Formula  Space group  Functional  Highest Γ-point phonon frequency of the simulation cell [cm⁻¹]
CsPbCl3 (cesium lead chloride)  #63  PBEsol  227.8
Cs4Br3I  #65  PBEsol  79.51